DD-RSH-CAM predicts that Au_i in zinc blende ZnS has a d_min(Au–S), q = +1 of 2.27 Å, a d_min(Au–S), q = 0 of 2.26 Å and a d_min(Au–S), q = -1 of 2.28 Å.